Q: What does HSE06 give for strontium metatantalate [P-31m] (+2.4% biaxial (10-10) strain at constant perpendicular cell length)?
A: The theoretical band gap is 5.97 eV.
When unstrained SrTa2O6 (phase not stated) is measured, the band gap is 4.4 eV (powder).

Task: estimate the MACE-MPA-0 (machine-learned potential) result for CrMoRu6 intermetallic [P-6m2] (+1% axial strain in the [11-20] direction).
Answer: volume 14.1 Å³/atom

Q: What does r2SCAN give for HfTaO4 [P4/nmm] (at 15 GPa)?
A: The change in volume is -4.566 %.

Q: What does rev-vdW-DF2 give for ReCl6 [P-31m] (+2% biaxial strain in the (0001) plane)?
A: The magnetic moment is 0.14 μB/atom.

Task: estimate the MACE-MPA-0 (machine-learned potential) result for Sc3NbMn4 intermetallic [Pmmm].
Answer: volume 16.3 Å³/atom

Task: estimate the r2SCAN result for Si4Ge3Sn [Pmm2] (+3% biaxial strain in the (010) plane).
Answer: longest distance from Sn to its first shell of neighbours 2.596 Å and strain normal to the (010) plane -1.121 %

Q: What does PBEsol give for Ca3HfTiO7 (calcium hafnium titanium oxide) [I4mm]?
A: The formation energy is -3.23 eV/atom.

Task: estimate the PET-OMAD-S (machine-learned potential) result for MgTiCu4 [F-43m].
Answer: shear modulus (Hill average) 59.16 GPa, Young's modulus (Hill average) 152.4 GPa, elastic constant C11 178.1 GPa, elastic constant C12 90.97 GPa, elastic constant C44 72.60 GPa and Poisson's ratio (Hill average) 0.288

Task: estimate the r2SCAN result for Li14MnCuO9 (lithium manganese copper oxide) [P3] (+3% biaxial (0001) strain at constant perpendicular cell length) (remark: doubtful: the run may have ended in a false, metastable or unconverged electronic or spin state).
Answer: density of states within about 0.4 eV of the Fermi level 0.305 states/eV per atom, spin polarisation near the Fermi level -4.76 %, largest spin moment on one atom 3.760 μB, energy relative to the unstrained cell 11.43 meV/atom and mean in-plane stress, positive in tension 5.434 GPa

Task: estimate the LDA result for Cu2CaGeSe4 [I-42m] (remark: doubtful: it includes the strain energy of another functional's geometry).
Answer: formation energy -0.59 eV/atom

Q: What does PET-OMat-S (machine-learned potential) give for Ti4Mo intermetallic [I4/m]?
A: The volume is 16.9 Å³/atom.

Q: What does PET-OMAD-S (machine-learned potential) give for Ni2In-type Cu2In?
A: The volume is 14.7 Å³/atom.

Task: estimate the PBEsol+DMFT result for MgZrCo2 intermetallic [Fm-3m] ((110) biaxial strain, ε = +1.5%).
Answer: largest lasting moment of a d shell in the paramagnet 0.151 μB, largest instantaneous moment of a d shell 1.402 μB and mass enhancement of the quasiparticles 1.413

Task: estimate the LDA result for MoWPt6Ge8 (molybdenum tungsten platinum germanide) [R3].
Answer: theoretical band gap 0.00 eV

Task: estimate the GFN1-xTB (tight binding) result for InGa3Al4N2As6 [Cm].
Answer: volume 20.9 Å³/atom

Q: What does SCAN give for Na2HI [P4/mmm]?
A: The electron effective mass is 0.43 m_e.

Task: estimate the r2SCAN result for ordered Tl2S0.5Se0.5 [C2/m] (remark: doubtful: it includes the strain energy of another functional's geometry).
Answer: formation energy -0.43 eV/atom

Q: What does HSE06 give for SrLa2PbO6 (strontium lanthanum lead oxide) [R-3]?
A: The volume is 16.6 Å³/atom.

Q: What does HSE12 give for Cu2Cr3VS8 (copper chromium vanadium sulfide) [R-3m]?
A: The theoretical band gap is 0.00 eV.

Task: estimate the PBEsol result for FeCu2Al4 intermetallic [R-3m] (R-3m configuration, 50% heteroatomic pairs).
Answer: formation energy -0.23 eV/atom

Q: What does WC give for DyCuPb intermetallic [P63mc] (remark: doubtful: the run may have ended in a false, metastable or unconverged electronic or spin state)?
A: The density of states within about 0.2 eV of the Fermi level is 0.190 states/eV per atom, the spin polarisation near the Fermi level is 26.97 % and the largest spin moment on one atom is 5.085 μB.

Task: estimate the WC result for VFeCo6 [P-6m2] (remark: doubtful).
Answer: magnetic moment 1.00 μB/atom

Task: estimate the HSE06 result for ordered Sc4.5Al1.5N [P-3m1] (at 12 GPa) (remark: doubtful: the average over energy may be far from the value at the Fermi level itself, and can even change the other way).
Answer: density of states within about 0.4 eV of the Fermi level 0.583 states/eV per atom

Q: What does PET-OMat-S (machine-learned potential) give for CuAu2In2 [P-3m1]?
A: The elastic constant C11 is 91.97 GPa, the elastic constant C12 is 76.37 GPa, the elastic constant C13 is 50.94 GPa, the elastic constant C33 is 121.3 GPa and the elastic constant C44 is 20.09 GPa.